formula	space group	case	functional	remark	result
magnesium mercury telluride (MgHg4Te5)	R3m, rhombohedral	(010) facet, 6.9 Å film	DFT (r2SCAN)	doubtful: the cell's symmetry or starting geometry may have kept it from a lower structure	extent of the slab's atomic coordinates along the surface normal 5.082 Å
Cr2Al intermetallic	P-3m1, trigonal	(10-10) facet, 7.0 Å film	DFT (r2SCAN)	-	extent of the slab's atomic coordinates along the surface normal 5.296 Å
NaHF2	Pnnm	(001) surface, 5.2 Å film	hybrid DFT (HSE06)	-	extent of the slab's atomic coordinates along the surface normal 3.390 Å; minimum atomic pair distance r_min 1.130 Å
CsIBr2	R-3m, rhombohedral	(10-10) facet, 3.7 Å film	hybrid DFT (HSE06)	doubtful: a label or description may not fit the structure that was computed	extent of the slab's atomic coordinates along the surface normal 6.532 Å
CdZn4S4Se	I-4m2, tetragonal	(100) facet, 3.9 Å film	hybrid DFT (HSE06)	doubtful: the cell may not be fully relaxed	extent of the slab's atomic coordinates along the surface normal 3.304 Å
platinum palladium silicide (PtPdSi)	Amm2, orthorhombic	(010) facet, 9.3 Å film	DFT (r2SCAN)	doubtful: the cells may differ in a second way, such as a distortion that only some of them made, so their differences needn't come from the stated change	extent of the slab's atomic coordinates along the surface normal 8.155 Å
Na5H4F	C2/m	(110) surface, 9.5 Å film	hybrid DFT (HSE06)	-	extent of the slab's atomic coordinates along the surface normal 8.818 Å; minimum atomic pair distance r_min 2.068 Å
Cs4TeHI	I4mm	(100) surface, 8.5 Å film	DFT-PBEsol	-	extent of the slab's atomic coordinates along the surface normal 6.629 Å; minimum atomic pair distance r_min 2.836 Å